## C14 HfFe2 (space group P63/mmc), (10-10) surface, 4.2 Å film
GGA-PBEsol results
work function φ: 3.7 eV

## PtIn2 (space group Fm-3m), Cr substituting for In, 1 in 16
PET-OMat-S (machine-learned potential) results
substitutional energy: 1.6 eV

## Pd6Al5 (space group Immm), (001) surface, 6.4 Å film
GGA-PBEsol results
calculated Eg: 0.0 eV

## Ti3VC2N2 (space group #123), niobium on the vanadium site, 1 in 4
r²SCAN results
density of states within about 0.4 eV of the Fermi energy: 0.405 states/eV per atom